compound & symmetry & system & theory & remark & result \\
\hline
trigonal V₃Se₄Te₂ & P3m1 & opposite spins on successive (112̄0) layers & rev-vdW-DF2 & doubtful: the cells may differ in a second way, such as a distortion that only some of them made, so their differences needn't come from the stated change & mass density 6.296 g cm⁻³ \\
tetragonal CeSF (cerium fluorosulfide) & P4/nmm & (001) plane strained biaxially by -0.75% & hybrid DFT (HSE06) & - & max. atomic spin moment m_s 0.971 μ_B \\